clean ruthenium (0001) surface, reaction Hf(NEtMe)4 → C12H31HfN4* + H* (by C-H scission; Hf(NEtMe)4 = tetrakis(ethylmethylamido)hafnium) at a full inhibitor layer of butanethiol (bound by BuSH → C4H9S* + ½ H2; 5.7 per nm²), less one molecule per cell,, simulation cell cross-section 1.57 nm²
functional: r2SCAN+rVV10
net Bader charge of the reacting Ru atom at the TS: 0.10 e
net Bader charge of the reacting C atom at the TS: -0.17 e
net Bader charge of the reacting H atom at the TS: -0.06 e